At the PBE level, the (110) surface of B2 GaCo (Pm-3m) (4.1 Å film) shows a surface energy of 1.58 J/m^2.
According to PBEsol, a sodium-on-strontium substitution in orthorhombic CaSrC₂As₄ (Pmmm) (1/4 substitution) (remark: doubtful: it includes the strain energy of another functional's geometry) has a substitution energy E$_{sub}$ of 1.68 eV.
According to r2SCAN+D3(BJ)-ATM, the (10-11) surface of C (R-3) (4.0 Å film, hydrogen-capped) has a calculated band gap of 3.98 eV. As measured, bulk C (diamond, Fd-3m) has a band gap of 5.5 eV (298 K).
At the HSE06@PBE level, the (110) surface of zinc-blende GaAs (F-43m) (10.0 Å film) shows a calculated minimum direct band gap of 1.677 eV. In the lab, bulk GaAs (zincblende, F-43m) shows a band gap of 1.43 eV.
According to r2SCAN+rVV10, the (100) surface of Pt2GeSi (Pmma) (7.4 Å film) (remark: doubtful) has a workfunction of 5.06 eV.
At the revPBE level, B2NAs (P3m1) shows a cell volume per atom of 10.0 Å³/atom.
At the r2SCAN+rVV10 level, a neutral P vacancy in SrIrP (P2$_1$3) (24-site supercell, all Δμ = 0 relative to the elemental phases) (remark: doubtful: it includes the strain energy of another functional's geometry) shows a formation energy of 4.74 eV.
At the PBEsol level, VCoB$_2$ (100) (I-4m2) (4.4 Å thin film) shows a density of electronic states g(E) within roughly 0.2 eV on either side of the Fermi level of 0.904 states/eV per atom.
At the PBE level, delafossite silver chromite (10-10) (R-3m) (4.4 Å thin film) (remark: not the ground state) shows a calculated band gap of 0.00 eV. In experiments on bulk AgCrO2 (R-3m), the band gap is 1.68 eV.
At the LDA level, the (100) surface of MgCdZnO3 (Imm2) (10.0 Å film) shows a calculated band gap of 0.92 eV.
At the PET-OMat-S (machine-learned potential) level, γ-CuTi-type ZrAg (100) (8.6 Å thin film) shows a surface energy of 1.54 J/m^2.
According to HSE06, ordered Ge$_{0.25}$Si$_{0.75}$ (P3m1) has a calculated largest energy gap near the Fermi level of 0.891 eV and a calculated occupied-unoccupied gap of 0.891 eV.
At the PET-OMat-S (machine-learned potential) level, AlInGaTe$_2$S$_2$ (Pm) shows a compression modulus of 23 GPa.
According to PBE, the (11-20) surface of InGaPSb (R3m) (6.4 Å film) has an average nearest-neighbor distance of 2.536 Å, a film thickness (nucleus to nucleus) of 5.239 Å and a smallest interatomic separation of 2.403 Å.
According to PBE, GeSb$_2$Se$_2$Te$_2$ (R-3m) (remark: doubtful: it includes the strain energy of another functional's geometry) has a formation energy from the elements of -0.03 eV atom⁻¹.
According to WC, ScInGe$_2$O$_7$ (C2) has a cell volume per atom of 12.9 Å³/atom.